Computed values

compound & symmetry & method & interband ε2 at 3 eV & interband ε2 at 5 eV \\
\hline
PtV2S6 & C2/m, #12 & r2SCAN+rVV10 & 12 & 7.8 \\